When the reaction EtOH → OEt* + H* (by O-H scission, opening one of the surface's Si-Si bonds; EtOH = ethanol) on Si(100)-(2×1), with one H on each dimer atom (1.18 nm² cell) is calculated with r2SCAN+rVV10, the H-Si distance at the transition state (a bond that the reaction forms) is 2.32 Å, the O-Si distance at the transition state (a bond that the reaction forms) is 1.85 Å, the O-H distance at the transition state (a bond that the reaction breaks) is 1.00 Å, the Si-Si distance at the transition state (a bond that the reaction breaks) is 3.04 Å, the lower bound on the transition state's imaginary frequency is 178 cm-1 and the zero-point correction to the transition-state energy (relative to the separated reactants) is 0.00 eV.